DFT results

WAg3O3F3 [R3, No. 146] by DFT-PBEsol => elastic constant C44 3.15 GPa
Cu2PS4 [I-42m, No. 121] by PET-OMat-S (machine-learned potential) => elastic constant C44 28.13 GPa, Poisson's ratio (Hill average) 0.341, longitudinal speed of sound in a polycrystal 4.338 km/s, transverse speed of sound in a polycrystal 2.129 km/s, elastic Debye temperature 263.9 K
SnInAg [I4mm, No. 107] by DFT-PBEsol => elastic constant C44 2.71 GPa, Drude plasma energy (mean over directions) 8.868 eV, Drude plasma energy (in the basal plane) 9.229 eV, Drude plasma energy (along c) 8.098 eV, resistivity times mean free path, ρλ (mean over directions) 8.134 10⁻¹⁶ Ω m², resistivity times mean free path, ρλ (in the basal plane) 7.625 10⁻¹⁶ Ω m²
In4PAsSb2 [P-42m, No. 111] by DFT-PBEsol => elastic constant C44 30.43 GPa, Poisson's ratio (Hill average) 0.297, Vickers hardness (empirical estimate) 3.573 GPa, longitudinal speed of sound in a polycrystal 3.859 km/s, transverse speed of sound in a polycrystal 2.075 km/s, elastic Debye temperature 220.7 K
Bi2SnZn [R3m, No. 160] by PET-MAD-S 1.6 (machine-learned potential) => elastic constant C44 13.31 GPa, Poisson's ratio (Hill average) 0.299, longitudinal speed of sound in a polycrystal 2.846 km/s, transverse speed of sound in a polycrystal 1.523 km/s, elastic Debye temperature 155.3 K
ZnAuIrZr [I-4m2, No. 119] by PET-OMat-S (machine-learned potential) => elastic constant C44 60.55 GPa, Poisson's ratio (Hill average) 0.376
GaCuZr4 [I422, No. 97] by PET-OMAD-S (machine-learned potential) => elastic constant C44 31.61 GPa, Poisson's ratio (Hill average) 0.363, longitudinal speed of sound in a polycrystal 4.412 km/s, transverse speed of sound in a polycrystal 2.048 km/s, elastic Debye temperature 257.1 K
BiLi2CsBr6 [R-3, No. 148] by SevenNet-0 (machine-learned potential) => elastic constant C44 3.42 GPa, Poisson's ratio (Hill average) 0.321, longitudinal speed of sound in a polycrystal 2.080 km/s, transverse speed of sound in a polycrystal 1.067 km/s, elastic Debye temperature 105.4 K